Simulation summary

With r2SCAN+SOC, we obtain for TaNb<sub>2</sub>W<sub>2</sub>Mo(010) (#38) (4.5-Å-thick slab) an average DOS within approximately ±0.2 eV of the Fermi level of 1.182 states/eV per atom.
With DFT-r2SCAN, we obtain for Sr<sub>2</sub>Ag<sub>2</sub>In (#127) an average DOS within approximately ±0.2 eV of the Fermi level of 0.535 states/eV per atom.
Calculations on WPtCu(100) (#129) (5.5-Å-thick slab) with DFT-PBEsol yield an average DOS within approximately ±0.2 eV of the Fermi level of 0.663 states/eV per atom.
With DFT-PBEsol, we obtain for the (110) surface of FeAuZn (P4/nmm) (8.3 Å film) an average DOS within approximately ±0.2 eV of the Fermi level of 0.682 states/eV per atom, a spin polarization near E<sub>F</sub> of -31.45 % and a maximum local spin moment of 2.389 μB.
With DFT-r2SCAN, we obtain for the (101) surface of Sc5Zn4Al (P4/mmm) (9.7 Å film) an average DOS within approximately ±0.2 eV of the Fermi level of 0.912 states/eV per atom.
Calculations on the (101) surface of Cr3Mn4 (I4/mmm) (8.2 Å film) with r2SCAN+rVV10 yield an average DOS within approximately ±0.2 eV of the Fermi level of 1.180 states/eV per atom.
With DFT-PBEsol, we obtain for the (110) surface of MnP-type IrSi (Pnma) (9.8 Å film) an average DOS within approximately ±0.2 eV of the Fermi level of 0.398 states/eV per atom.
With DFT-PBEsol, we obtain for Ti<sub>6</sub>RuCu<sub>5</sub>(010) (#35) (13.1-Å-thick slab) an average DOS within approximately ±0.2 eV of the Fermi level of 0.841 states/eV per atom.
Calculations on HfRuPdGa(100) (#119) (10.5-Å-thick slab) with optB88-vdW yield an average DOS within approximately ±0.2 eV of the Fermi level of 0.541 states/eV per atom.
Calculations on YTiIr<sub>2</sub>Al(100) (#119) (8.0-Å-thick slab) with DFT-HSE06 yield an average DOS within approximately ±0.2 eV of the Fermi level of 0.614 states/eV per atom.
Calculations on a (110) film of MgSc3In2 (about 8 Å thick, with Ga for the outermost In) with DFT-HSE06 yield an average DOS within approximately ±0.2 eV of the Fermi level of 0.798 states/eV per atom.
With DFT-PBEsol, we obtain for V<sub>2</sub>Ru(001) (#63) (10.5-Å-thick slab) an average DOS within approximately ±0.2 eV of the Fermi level of 1.051 states/eV per atom.
With r2SCAN+rVV10, we obtain for Zr3CoNi2Al3 (P-62m) an average DOS within approximately ±0.2 eV of the Fermi level of 0.633 states/eV per atom.
With MS-B86bl, we obtain for HfRhGe (P-62m) an average DOS within approximately ±0.2 eV of the Fermi level of 0.624 states/eV per atom.
Calculations on Zr<sub>5</sub>C<sub>4</sub> (#166) with OFR2 yield an average DOS within approximately ±0.2 eV of the Fermi level of 0.431 states/eV per atom.
Calculations on a (100) film of CaRuP (about 12 Å thick (on the ordered crystal's own axes), with Sr for the outermost Ca) with DFT-r2SCAN yield an average DOS within approximately ±0.2 eV of the Fermi level of 0.682 states/eV per atom.
With r2SCAN+SOC, we obtain for V<sub>8</sub>Au(110) (#139) (12.5-Å-thick slab) an average DOS within approximately ±0.2 eV of the Fermi level of 1.246 states/eV per atom.
With DFT-r2SCAN, we obtain for CaIn<sub>2</sub>Ir<sub>4</sub>Sn<sub>4</sub>(001) (#121) (9.6-Å-thick slab) (remark: doubtful) an average DOS within approximately ±0.2 eV of the Fermi level of 0.496 states/eV per atom.
With DFT-HSE06, we obtain for a (110)-oriented slab of Sc<sub>2</sub>HfGa (with a thickness of about 9 Å, orientation given in the ordered crystal's own axes) an average DOS within approximately ±0.2 eV of the Fermi level of 0.787 states/eV per atom.
Calculations on BaAu<sub>2</sub>ZnIn(100) (#119) (4.5-Å-thick slab) with vdW-DF-cx yield an average DOS within approximately ±0.2 eV of the Fermi level of 0.548 states/eV per atom.
With DFT-PBEsol, we obtain for B20 PdAl(110) (10.3-Å-thick slab) (remark: doubtful) an average DOS within approximately ±0.2 eV of the Fermi level of 0.431 states/eV per atom.
Calculations on Y<sub>5</sub>GeTe<sub>4</sub>(001) (#87) (9.0-Å-thick slab) with DFT-PBEsol yield an average DOS within approximately ±0.2 eV of the Fermi level of 0.442 states/eV per atom.
With DFT-HSE06, we obtain for Au<sub>5</sub>CuSn<sub>6</sub>(10-10) (#162) (12.9-Å-thick slab) an average DOS within approximately ±0.2 eV of the Fermi level of 0.352 states/eV per atom.
With r2SCAN+D3(BJ)-ATM, we obtain for the (110) surface of HfTiNbPd (P4mm) (9.2 Å film) an average DOS within approximately ±0.2 eV of the Fermi level of 1.206 states/eV per atom.